First-principles data

We ran GGA-PBEsol on the (100) surface of RaPo3 (P4/mbm) (8.2 Å film) and found that its γ_surf is 0.26 J/m².
We ran HSE on a (001) slab of YZn3 (Pnma) (film thickness 9.9 Å) (remark: doubtful: it includes the strain energy of another functional's geometry) and found that its γ_surf is 1.24 J/m².
When the (0001) surface of hexagonal LaBr3 (P63/m) (6.7 Å film) is calculated with r2SCAN+D4, the γ_surf is 0.43 J/m².
We ran GGA-PBEsol on a (11-20) slab of MnPbTeO6 (P312) (film thickness 5.1 Å) (remark: not the ground state) and found that its γ_surf is 1.00 J/m².
We ran non-SCC DFTB (tight binding) on a (001) slab of silica (P21/c) (film thickness 4.1 Å) and found that its γ_surf is 0.68 J/m². As measured, SiO2 (amorphous) has a mean surface energy of 0.259 J/m² (296 K, heat of solution).
When a (11-20) slab of BaLaPd2Sb2 (P-3m1) (film thickness 6.8 Å) is calculated with GGA-PBEsol, the γ_surf is 1.00 J/m².
When a (10-10) slab of D019 Ti3Sn (film thickness 15.2 Å) is calculated with PET-OMat-S (machine-learned potential), the γ_surf is 1.36 J/m².
When the (11-20) surface of BaPt (P63/mmc) (7.5 Å film) is calculated with HSE (remark: doubtful: it includes the strain energy of another functional's geometry), the γ_surf is 0.68 J/m².
We ran r²SCAN on the (001) surface of LaPd2Au (Pmma) (13.7 Å film) and found that its γ_surf is 1.04 J/m².
We ran HSE on a (100) slab of La2Pd2Sn (P4/mbm) (film thickness 15.6 Å) (remark: doubtful: it includes the strain energy of another functional's geometry) and found that its γ_surf is 1.14 J/m².
We ran r2SCAN+rVV10+SOC on a (010) slab of MgCdZn3Te5 (Cm) (film thickness 8.8 Å) (remark: doubtful: it includes the strain energy of another functional's geometry) and found that its γ_surf is 0.40 J/m².
We ran r²SCAN on a (10-10) slab of Na6OTe2 (P-3m1) (film thickness 5.9 Å) and found that its γ_surf is 0.45 J/m².
When a (010) slab of In2Ga3N3As2 (Cm) (film thickness 7.2 Å) is calculated with vdW-DF2 (remark: doubtful: it includes the strain energy of another functional's geometry), the γ_surf is 0.47 J/m².
We ran r²SCAN on a (110) slab of Ti2FeIr (Fm-3m) (film thickness 4.3 Å) (remark: doubtful) and found that its γ_surf is 2.24 J/m².
We ran HSE on a (010) slab of Al2B2N3As (Cm) (film thickness 5.3 Å) (remark: doubtful: it includes the strain energy of another functional's geometry) and found that its γ_surf is 1.06 J/m².
When a (010) slab of zirconium germanate (P21/c) (film thickness 7.0 Å) is calculated with MACE-MPA-0 (machine-learned potential), the γ_surf is 0.90 J/m².
When a (100) slab of Hg2SnSiAs4 (I-4) (film thickness 15.0 Å) is calculated with HISS (remark: doubtful: it includes the strain energy of another functional's geometry), the γ_surf is 0.66 J/m².
When a (100) slab of InAl4P4As (Imm2) (film thickness 7.9 Å) is calculated with MS1 (remark: doubtful: it includes the strain energy of another functional's geometry), the γ_surf is 0.88 J/m².
We ran HSEsol+SOC on the (101) surface of Rb2TeCl2Br4 (I4/m) (12.2 Å film) (remark: doubtful: it includes the strain energy of another functional's geometry) and found that its γ_surf is 0.04 J/m².
We ran SevenNet-0 (machine-learned potential) on a (001) slab of Ni3GeSi2 (P21/m) (film thickness 7.9 Å) and found that its γ_surf is 1.20 J/m².
We ran vdW-DF-C09 on a (001) slab of NbV2Ga2 (C2/m) (film thickness 9.7 Å) (remark: doubtful: it includes the strain energy of another functional's geometry) and found that its γ_surf is 2.94 J/m².
We ran r²SCAN on the (010) surface of ScPdAu4 (C2/m) (8.6 Å film) and found that its γ_surf is 1.22 J/m².
We ran r2SCAN+SOC on a (11-20) slab of YScAl2N4 (R3m) (film thickness 4.7 Å) and found that its γ_surf is 2.37 J/m².
When the (010) surface of RbAgH2Br4 (I222) (12.1 Å film) is calculated with GGA-PBEsol, the γ_surf is 0.06 J/m².